Simulation summary

At the HSE06 on r²SCAN geometries level, an O atom (bonded to 1 Ga and 2 Zn at 1.80 to 1.93 Å) in non-crystalline Ga-Zn oxide of metal composition Ga:Zn = 2:1 (pristine, quenched model 3) (remark: such values missed their lab check; a learned potential made the glass) shows a quadrupole coupling C_Q of ¹⁷O of 5.71 MHz.
According to r²SCAN, an O atom (bonded to 1 Ga and 3 Zn; 3.43 Å from the defect) at an O vacancy holding one H (charge +1; as H on metal; the missing O was bonded to 2 Ga and 1 Zn; nearest metals Ga at 2.1 Å, Zn at 2.3 Å, Ga at 2.4 Å, Ga at 3.0 Å and Zn at 3.2 Å) in non-crystalline Ga-Zn oxide of metal composition Ga:Zn = 1:2 (remark: such values missed their lab check; a learned potential made the glass; includes a lasting rearrangement of the glass) has a quadrupole coupling C_Q of ¹⁷O of 3.53 MHz and a field-gradient asymmetry η of 0.57.
At the r²SCAN level, an O atom (neighbours Ga at 1.82 Å (which has 4 O), Ga at 1.91 Å (4 O), Zn at 1.99 Å (4 O); 3.55 Å from the defect) at interstitial H (charge -1; as H on metal; nearest metals Ga at 1.7 Å, In at 1.9 Å, Zn at 2.8 Å, Zn at 2.9 Å and Zn at 3.2 Å) in amorphous In-Ga-Zn oxide (In:Ga:Zn = 1:1:2) (remark: such values missed their lab check; a learned potential made the glass; usually not the lowest form at this charge) shows a quadrupole coupling C_Q of ¹⁷O of 4.65 MHz and a field-gradient asymmetry η of 0.55.
According to HSE06 on r²SCAN geometries, an O atom (bonded to 1 In and 2 Ga; 3.35 Å from the defect) at interstitial H (charge -1; as H on metal; nearest metals Ga at 1.6 Å, Zn at 2.7 Å, Ga at 3.1 Å, Ga at 3.2 Å and Zn at 3.3 Å) in amorphous phase of In-Ga-Zn-O with 1:4:1 cation stoichiometry (remark: such values missed their lab check; a learned potential made the glass; usually not the lowest form at this charge) has a quadrupole coupling C_Q of ¹⁷O of 4.65 MHz.
According to HSE06 on r²SCAN geometries, an O atom (bonded to 1 In and 2 Ga; 3.94 Å from the defect) at interstitial H (charge +1; as a hydroxyl; nearest metals Ga at 2.4 Å, Ga at 2.5 Å, Ga at 2.6 Å, Ga at 3.0 Å and Ga at 3.4 Å) in non-crystalline In-Ga oxide of metal composition In:Ga = 1:5 (remark: such values missed their lab check; a learned potential made the glass) has a quadrupole coupling C_Q of ¹⁷O of 6.67 MHz.
According to r²SCAN, an O atom (bonded to 4 In; 2.97 Å from the defect) at an O vacancy holding one H (charge -1; as H on metal; the missing O was bonded to 3 In and 1 Zn; nearest metals In at 1.6 Å, In at 2.0 Å, Zn at 2.1 Å, In at 2.7 Å and In at 3.4 Å) in amorphous phase of In-Ga-Zn-O with 5:1:3 cation stoichiometry (remark: such values missed their lab check; a learned potential made the glass; it may ionize in a larger cell; metals trap two of the electrons, and in HSE06 such forms are almost never as stable as charge +1) has a quadrupole coupling C_Q of ¹⁷O of 2.91 MHz and a field-gradient asymmetry η of 0.23.
At the HSE06 on r²SCAN geometries level, an O atom (bonded to 3 Ga at 1.84 to 1.98 Å) in non-crystalline In-Ga oxide of metal composition In:Ga = 1:2 (pristine, quenched model 4) (remark: such values missed their lab check; a learned potential made the glass) shows a quadrupole coupling C_Q of ¹⁷O of 6.01 MHz.
According to LAK on r²SCAN geometries, an O atom (bonded to 4 Zn; 2.66 Å from the defect) at interstitial H (charge -1; as H on metal; nearest metals Zn at 1.7 Å, Ga at 1.7 Å, Zn at 2.5 Å, Zn at 2.9 Å and Zn at 3.1 Å) in amorphous phase of In-Ga-Zn-O with 1:3:6 cation stoichiometry (remark: such values missed their lab check; a learned potential made the glass; usually not the lowest form at this charge; the sign means little, as η is near 1) has a quadrupole coupling C_Q of ¹⁷O of -2.75 MHz.
At the r²SCAN level, an O atom (bonded to 1 Ga and 2 Zn; 3.36 Å from the defect) at an O vacancy holding two H (charge 0; as two H on metals; the missing O was bonded to 2 Ga and 1 Zn; nearest metals Ga at 1.7 Å, Ga at 2.9 Å, Ga at 3.1 Å, Zn at 3.6 Å and Ga at 3.7 Å) in amorphous Ga-Zn oxide (Ga:Zn = 1:1) (remark: such values missed their lab check; a learned potential made the glass; includes a lasting rearrangement of the glass) shows a quadrupole coupling C_Q of ¹⁷O of 5.15 MHz and a field-gradient asymmetry η of 0.45.
At the HSE06 on r²SCAN geometries level, an O atom (bonded to 2 In and 2 Zn at 1.96 to 2.31 Å) in amorphous In-Ga-Zn oxide (In:Ga:Zn = 2:1:3) (defect-free, quenched sample 7) (remark: such values missed their lab check; a learned potential made the glass) shows a quadrupole coupling C_Q of ¹⁷O of 1.43 MHz.
At the HSE06 on r²SCAN geometries level, an O atom (bonded to 3 In and 1 Ga; 2.90 Å from the defect) at an O vacancy holding one H (charge -1; as H on metal; the missing O was bonded to 2 In and 2 Ga; nearest metals In at 1.9 Å, Ga at 2.1 Å, In at 2.2 Å, Ga at 2.3 Å and Ga at 3.4 Å) in amorphous In-Ga oxide (In:Ga = 2:1) (remark: such values missed their lab check; a learned potential made the glass; it may ionize in a larger cell; metals trap two of the electrons, and in HSE06 such forms are almost never as stable as charge +1; includes a lasting rearrangement of the glass) shows a quadrupole coupling C_Q of ¹⁷O of -3.21 MHz.
At the LAK on r²SCAN geometries level, an O atom (bonded to 4 In; 2.54 Å from the defect) at an O vacancy (charge 0; the missing O was bonded to 3 In and 1 Ga; nearest metals Ga at 1.6 Å, In at 2.1 Å, In at 2.3 Å, In at 2.6 Å and In at 3.2 Å) in non-crystalline In-Ga oxide of metal composition In:Ga = 1:1 (remark: such values missed their lab check; a learned potential made the glass) shows a quadrupole coupling C_Q of ¹⁷O of -1.72 MHz.